{"compound": "CoPdPt₆Si₂Ge₂", "space_group": "Pm", "system": "superlattice, 1/1 stacking", "method": "MS-PBEl", "remark": "doubtful: it includes the strain energy of another functional's geometry", "E_f [eV atom⁻¹]": -0.48}
{"compound": "MgSc₂O", "space_group": "R-3m", "method": "PBEsol", "E_f [eV atom⁻¹]": -1.55}
{"compound": "BaSrCd2Sb4", "space_group": "P4mm", "system": "1 + 1 superlattice", "method": "PBEsol", "E_f [eV atom⁻¹]": -0.61}
{"compound": "Cd₂ZnHgS₄", "space_group": "Pm", "system": "superlattice, 1/1 stacking", "method": "r²SCAN", "E_f [eV atom⁻¹]": -0.67}
{"compound": "Y₄CdPdAg₂", "space_group": "P4/nmm", "system": "superlattice, 2/2 stacking", "method": "PBEsol", "E_f [eV atom⁻¹]": -0.47}
{"compound": "Mg3ZnSe2S2", "space_group": "Cmm2", "system": "1 + 1 superlattice", "method": "PET-MAD-S 1.6 (machine-learned potential)", "E_f [eV atom⁻¹]": -1.40}
{"compound": "matlockite-type BaFI", "space_group": "P4/nmm", "method": "PET-MAD-S 1.6 (machine-learned potential)", "E_f [eV atom⁻¹]": -3.31}
{"compound": "BaLaLuO2", "space_group": "P4/mmm", "system": "1 + 1 superlattice", "method": "SevenNet-0 (machine-learned potential)", "E_f [eV atom⁻¹]": -2.32}